Calculated properties

DFT (r2SCAN) gives the N_O defect in amorphous InGaZnO4 with a low mass density of 5.24 g cm⁻³ (at an O site originally bonded to Ga at 1.91 Å, Zn at 1.95 Å, In at 2.17 Å) (remark: a learned potential made the glass; not checked against measurements, and a related check on crystals missed; the RPA puts such levels lower in energy; one site in one model) a trap depth E_c − E_t (1+/1-) of 1.28 eV.
hybrid DFT (HSE06) predicts that O interstitial in amorphous In-Ga-Zn-O (In:Ga:Zn = 3:2:1) (at a site where it rests at charge 0 as a peroxide ion, with O bonded to Ga at 1.94 Å, Ga at 2.00 Å, and O bonded to Zn at 1.97 Å, Zn at 2.35 Å) (remark: a learned potential made the glass; not checked against measurements, and a related check on crystals missed; a single hole may be bound too weakly; one site in one model) has a trap depth E_c − E_t (0/1-) of 0.69 eV, a trap depth E_c − E_t (1-/2-) of 1.02 eV, a trap level E_t − E_v (0/1-) of 1.84 eV and a trap level E_t − E_v (1-/2-) of 1.51 eV.
hybrid DFT (HSE06) gives N on O's site in amorphous In-Ga-Zn oxide (In:Ga:Zn = 3:1:2) (at an O site originally bonded to Ga at 1.95 Å, In at 2.08 Å, In at 2.19 Å, In at 2.27 Å) (remark: a learned potential made the glass; not checked against measurements, and a related check on crystals missed; a single hole may be bound too weakly; one site in one model) a trap depth E_c − E_t (1+/0) of 0.11 eV, a trap depth E_c − E_t (0/1-) of 1.00 eV, a trap level E_t − E_v (1+/0) of 2.12 eV and a trap level E_t − E_v (0/1-) of 1.23 eV.
DFT (r2SCAN) gives an O vacancy in amorphous In-Ga-Zn oxide (In:Ga:Zn = 1:3:2) (168-atom sample no. 8) (remark: a learned potential made the glass; not checked against measurements; the RPA puts such levels lower in energy) a defect level +2/0 below E_C (positive = below the CBM), with each charge state at its minimum-energy site of -0.27 eV.
hybrid DFT (HSE06) gives H interstitial in amorphous In-Ga-Sn-O (In:Ga:Sn = 4:1:1) (155-atom sample no. 1) (remark: a learned potential made the glass; not checked against measurements; the RPA puts such levels lower in energy) a level depth E_C − ε(+1/-1) with each charge at its own most stable site (charge -1 limited to the hydride form) of -1.34 eV and a defect level +1/-1 below E_C (positive = below the CBM), with each charge state at its minimum-energy site of -0.77 eV.
hybrid DFT (HSE06) predicts that a self-trapped hole center in the peroxide configuration (q = +2) in amorphous In-Ga-Zn oxide (2:1:3 cation ratio) (on atoms within a few Å of an O site at the top of the valence band, originally bonded to Zn at 1.88 Å, Zn at 1.91 Å, Zn at 1.93 Å, Zn at 1.99 Å) (remark: a learned potential made the glass; not checked against measurements, and a related check on crystals missed; one site in one model) has a trap depth E_c − E_t (2+/0) of 1.32 eV and a trap level E_t − E_v (2+/0) of 0.79 eV.
hybrid DFT (HSE06) predicts that the O-site F dopant in amorphous InGaZnO (In/Ga/Zn = 4/2/3) (at an O site originally bonded to Ga at 1.85 Å, In at 2.09 Å, In at 2.14 Å) (remark: a learned potential made the glass; not checked against measurements; one site in one model) has a trap depth E_c − E_t (1+/1-) of -0.68 eV.
HSE06 (relaxed in HSE06) predicts that the F dopant at the O site of amorphous In-Zn-O with cation ratio In:Zn = 1:2 (at an O site originally bonded to Zn at 1.99 Å, In at 2.17 Å, In at 2.19 Å, In at 2.35 Å) (remark: a learned potential made the glass; not checked against measurements; one site in one model) has a trap depth E_c − E_t (1+/1-) of -1.36 eV.
DD-PBE0 predicts that an O vacancy in amorphous In-Zn oxide (In:Zn = 1:1) (162-atom sample no. 4) (remark: a learned potential made the glass; not checked against measurements) has a defect level +2/0 below E_C (positive = below the CBM), with each charge state at its minimum-energy site of -0.04 eV.
HSE06 (relaxed in HSE06) predicts that interstitial molecular O2 in amorphous In-Ga-Zn-O with In:Ga:Zn of 5:1:6 (at a site beside a void where it rests at charge 0 as a triplet O2 molecule, with O bonded to no metal, and O bonded to no metal) (remark: a learned potential made the glass; not checked against measurements, and a related check on crystals missed; one site in one model) has a trap depth E_c − E_t (0/2-) of 0.24 eV, a trap depth E_c − E_t (0/1-) of 0.70 eV and a trap depth E_c − E_t (1-/2-) of -0.23 eV.
hybrid DFT (HSE06) gives the O-site F dopant in amorphous InGaZnO (In/Ga/Zn = 1/2/1) (mean over sites) (remark: a learned potential made the glass; not checked against measurements; some of its traps are shallow in r2SCAN, and may ionise in a larger cell) a trap depth E_c − E_t (1+/1-) of -0.53 eV.
hybrid DFT (HSE06) gives V_OH defect (one H inside an O vacancy) in a-In-Ga-Zn-O with In:Ga:Zn = 3:1:1 (mean over 4 sites with 2 In + 2 Zn around the site) (remark: a learned potential made the glass; not checked against measurements; the RPA puts such levels lower in energy; leaves out sites that trap nothing; some of its traps are shallow in r2SCAN, and may ionise in a larger cell) a trap depth E_c − E_t (1+/1-) of -1.03 eV and a thermodynamic transition level ε(+1/-1) measured downwards from the CBM, after any downhill hop in each charge state of -1.12 eV.
DFT (r2SCAN) gives interstitial O in amorphous In-Ga oxide (In:Ga = 3:1) (at a site where it rests at charge 0 as a peroxide ion, with O bonded to Ga at 1.90 Å, In at 2.24 Å, In at 2.45 Å, and O bonded to In at 2.18 Å, In at 2.28 Å) (remark: a learned potential made the glass; not checked against measurements, and a related check on crystals missed; the RPA puts such levels lower in energy; one site in one model) a trap depth E_c − E_t (0/2-) of 0.48 eV.
DFT (r2SCAN) gives the N dopant at the O site of amorphous Ga-Zn-O with cation ratio Ga:Zn = 1:1 (at an O site originally bonded to Ga at 1.91 Å, Zn at 1.98 Å, Zn at 2.00 Å, Zn at 2.02 Å) (remark: a learned potential made the glass; not checked against measurements, and a related check on crystals missed; a single hole may be bound too weakly; one site in one model) a trap depth E_c − E_t (1+/0) of 0.73 eV, a trap depth E_c − E_t (0/1-) of 0.65 eV, a trap level E_t − E_v (1+/0) of 0.60 eV and a trap level E_t − E_v (0/1-) of 0.69 eV.
hybrid DFT (HSE06) gives a self-trapped hole center in the peroxide configuration (q = +2) in amorphous In-Ga-Zn oxide (1:1:4 cation ratio) (on atoms within a few Å of an O site at the top of the valence band, originally bonded to Zn at 1.86 Å, Zn at 1.89 Å, In at 1.97 Å) (remark: a learned potential made the glass; not checked against measurements, and a related check on crystals missed; one site in one model) a trap depth E_c − E_t (2+/0) of 2.03 eV and a trap level E_t − E_v (2+/0) of 0.35 eV.
DD-PBE0 gives vacant O site in amorphous In–Ga–Zn oxide (In:Ga:Zn = 4:1:1) (174-atom sample no. 1) (remark: a learned potential made the glass; not checked against measurements; corrected for the glass's own relaxation) a defect level +2/0 below E_C (positive = below the CBM), with each charge state at its minimum-energy site of -0.31 eV.
HISS predicts that the peroxide state of self-trapped holes (charge +2) in amorphous Ga-Zn oxide with cation ratio Ga:Zn = 2:1 (on atoms within a few Å of an O site at the top of the valence band, originally bonded to Ga at 1.82 Å, Zn at 1.90 Å, Zn at 1.94 Å) (remark: a learned potential made the glass; not checked against measurements, and a related check on crystals missed; one site in one model) has a trap depth E_c − E_t (2+/0) of 2.70 eV and a trap level E_t − E_v (2+/0) of 1.54 eV.
hybrid DFT (HSE06) predicts that the peroxide state of self-trapped holes (charge +2) in amorphous Ga-Zn oxide with cation ratio Ga:Zn = 5:1 (on atoms within a few Å of an O site at the top of the valence band, originally bonded to Ga at 1.75 Å, Ga at 1.79 Å) (remark: a learned potential made the glass; not checked against measurements, and a related check on crystals missed; one site in one model) has a trap depth E_c − E_t (2+/0) of 2.45 eV and a trap level E_t − E_v (2+/0) of 0.87 eV.
HISS predicts that the O-site N dopant in amorphous InGaZnO (In/Ga/Zn = 1/1/2) (at an O site originally bonded to Ga at 1.83 Å, Zn at 1.95 Å, Zn at 1.97 Å, Zn at 2.05 Å) (remark: a learned potential made the glass; not checked against measurements, and a related check on crystals missed; one site in one model) has a trap depth E_c − E_t (1+/1-) of 1.88 eV and a trap level E_t − E_v (1+/1-) of 1.59 eV.
HISS predicts that the peroxide state of self-trapped holes (charge +2) in amorphous In-Ga oxide with cation ratio In:Ga = 2:1 (mean over sites at the top of the valence band) (remark: a learned potential made the glass; not checked against measurements, and a related check on crystals missed) has a trap depth E_c − E_t (2+/0) of 1.73 eV and a trap level E_t − E_v (2+/0) of 1.68 eV.
DD-PBE0 predicts that O interstitial in amorphous In-Zn-O (In:Zn = 2:1) (at a site where it rests at charge 0 as a peroxide ion, with O bonded to In at 2.22 Å, In at 2.25 Å, and O bonded to In at 2.22 Å, In at 2.31 Å, Zn at 2.40 Å) (remark: a learned potential made the glass; not checked against measurements, and a related check on crystals missed; one site in one model) has a trap depth E_c − E_t (0/2-) of 0.86 eV and a trap level E_t − E_v (0/2-) of 1.77 eV.
DD-PBE0 predicts that O interstitial in amorphous In-Ga-Zn-O (In:Ga:Zn = 1:4:1) (at a site where it rests at charge 0 as a peroxide ion, with O bonded to Ga at 2.03 Å, Ga at 2.10 Å, and O bonded to Zn at 2.03 Å, In at 2.17 Å, In at 2.25 Å) (remark: a learned potential made the glass; not checked against measurements, and a related check on crystals missed; a single hole may be bound too weakly; one site in one model) has a trap depth E_c − E_t (0/1-) of 1.60 eV, a trap depth E_c − E_t (1-/2-) of 2.33 eV, a trap level E_t − E_v (0/1-) of 2.54 eV and a trap level E_t − E_v (1-/2-) of 1.81 eV.
DFT (r2SCAN) gives amorphous Ga2O3 containing an O_i defect (at a site where it rests at charge 0 as a peroxide ion, with O bonded to Ga at 2.14 Å, Ga at 2.16 Å, and O bonded to Ga at 1.84 Å) (remark: a learned potential made the glass; not checked against measurements, and a related check on crystals missed; a single hole may be bound too weakly; one site in one model) a trap depth E_c − E_t (0/1-) of 1.17 eV, a trap depth E_c − E_t (1-/2-) of 1.76 eV, a trap level E_t − E_v (0/1-) of 1.29 eV and a trap level E_t − E_v (1-/2-) of 0.70 eV.
DFT (r2SCAN) gives H interstitial in amorphous In-Ga-Zn-O (In:Ga:Zn = 2:1:2) (mean over samples) (remark: a learned potential made the glass; not checked against measurements; the RPA puts such levels lower in energy) a level depth E_C − ε(+1/-1) with each charge at its own most stable site (charge -1 limited to the hydride form) of -1.21 eV.